{"formula": "strontium oxide", "sg": "Fm-3m", "case": "cleavage on the (111) plane", "xc": "r2SCAN", "remark": "this method missed its lab check; may depend on the slab's thickness; leaves out plastic flow and lattice trapping", "Griffith critical stress intensity factor K_Ic [MPa m^0.5]": 0.64}
{"formula": "disilicon dinitride oxide", "sg": "Cmc2_1", "case": "cleavage on the (100) plane, sinoite-type, axes ordered c < b < a", "xc": "r2SCAN", "remark": "this method missed its lab check; may depend on the slab's thickness; the clean faces are a reconstruction, which may need heat to form; the slab may have begun to change phase, so it may depend on the thickness; leaves out plastic flow and lattice trapping", "lowest mode-I Griffith critical stress intensity KG among all crack-front directions [MPa m^0.5]": 1.03, "ideally brittle (Griffith) mode I toughness, maximised over crack front orientation [MPa m^0.5]": 1.05}
{"formula": "niobium", "sg": "Im-3m", "case": "cleavage on the (111) plane", "xc": "r2SCAN", "remark": "this method missed its lab check; r2SCAN probably overstates the clean faces' magnetism; leaves out plastic flow and lattice trapping", "lowest mode-I Griffith critical stress intensity KG among all crack-front directions [MPa m^0.5]": 0.60, "ideally brittle (Griffith) mode I toughness, maximised over crack front orientation [MPa m^0.5]": 0.62}